First-principles data

With LAK on r2SCAN geometries, we obtain for an O atom (bonded to 2 In and 2 Ga; 2.64 Å from the defect) at an O vacancy (charge 0; the missing O was bonded to 2 In and 1 Ga; nearest metals In at 1.7 Å, In at 2.1 Å, Ga at 2.4 Å, Ga at 3.1 Å and Ga at 3.4 Å) in non-crystalline InGaZnO4 formed by cooling at 270 kelvin per picosecond (remark: such values missed their lab check; a learned potential made the glass; the structure isn't a minimum in HSE06) a ¹⁷O C_Q of -2.35 MHz.